DFT results

Task: estimate the r2SCAN meta-GGA result for Ga_Ge (5-fold site) in LaCoGe₃ (I4mm) (substituted fraction x = 1/15).
Answer: unit-cell parameter a 4.339 Å, cell length c 9.856 Å, average distance from the impurity site to its closest neighbour 2.335 Å and atomic volume change ΔΩ/Ω_0 -0.069 %